Computed values

At the transition-state theory on rev-vdW-DF2//r2SCAN+rVV10 level, the etch step (*CH2)2(*O)SiF + H(g) → (*CH2)2SiF• + *OH (H• breaking the Si-O back bond, from the O side; CH2 in place of two of the site's O neighbours) on hydroxylated α-cristobalite SiO2(101) (4.9 OH/nm², single silanols) (1.63 nm² cell) (remark: r2SCAN+rVV10 missed its lab check on barriers; a lower path may exist; semilocal DFT tends to lower or remove radicals' barriers) shows a log10 of the reaction rate per free site in s⁻¹ from the gas phase at 1 Torr and 25 °C of -17.1, a log10 of the reaction rate per free site in s⁻¹ from the gas phase at 1 Torr and 250 °C of -7.5 and a log10 of the reaction rate per free site in s⁻¹ from the gas phase at 1 Torr and 600 °C of -2.4.
According to transition-state theory on r2SCAN+rVV10, the etch step (*Ge)(*GeF)2GeF + NH3(g) → (*Ge)(*GeF)2Ge(NH2) + HF(g) (NH3 replacing F) on Ge(110) covered by 1 ML F (one per top Ge atom) (1.36 nm² cell) (remark: this method missed its lab check on barriers; the products lie above the transition state) has a log10 of the reaction rate per free site (s⁻¹) from the gas at 1 Torr and 250 °C of 4.6, a log10 of the reaction rate per free site (s⁻¹) from the gas at 1 Torr and 600 °C of 3.5, a common logarithm of the elementary-step rate constant in s⁻¹ at 25 °C, referenced to the adsorbed state of 2.5, a common logarithm of the elementary-step rate constant in s⁻¹ at 250 °C, referenced to the adsorbed state of 6.5 and a common logarithm of the elementary-step rate constant in s⁻¹ at 600 °C, referenced to the adsorbed state of 8.6.